With r2SCAN, we obtain for FeTi$_2$V [P4/mmm, tetragonal] a bulk modulus B$_0$ of 169 GPa. With PBEsol, we obtain for BaCu$_2$In [P6$_3$/mmc, hexagonal] a bulk modulus B$_0$ of 50 GPa. Calculations on Al$_3$La$_3$Si [Imm2, orthorhombic] with PET-MAD-S 1.6 (machine-learned potential) yield a bulk modulus B$_0$ of 54 GPa. Calculations on Ta$_5$Tl$_3$ [Cmmm, orthorhombic] with PET-OMat-S (machine-learned potential) yield a bulk modulus B$_0$ of 146 GPa. Calculations on AgAuInY [F$\bar{4}$3m, cubic] with PET-OMAD-S (machine-learned potential) yield a bulk modulus B$_0$ of 91 GPa. Calculations on CoNi$_2$Pt$_3$ [C2/m, monoclinic] with EAM (force field) yield a bulk modulus B$_0$ of 219 GPa. With MACE-MPA-0 (machine-learned potential), we obtain for Cl$_5$Cs$_2$MoO [I4mm, tetragonal] a bulk modulus B$_0$ of 8 GPa. With r2SCAN, we obtain for Li$_2$MgNa$_2$Te$_4$Zn [Cm, monoclinic] a bulk modulus B$_0$ of 26 GPa.